Simulation summary

When the SrCa3Zn2 (1 1 0) surface [P4mm] (7.9 Å film) is calculated with r2SCAN, the γ_surf is 0.57 J/m².
We ran PBEsol on the (110) surface of RbSb2 [C2/m] (8.0 Å film) and found that its γ_surf is 0.32 J/m².